Computed values

| Crystal | Space group | Functional | Calculated lowest direct band-gap energy E$_{dir}$ [eV] |
|---|---|---|---|
| potassium hexahydridosilicate | Fm$\bar{3}$m, cubic | r²SCAN0 | 4.580 |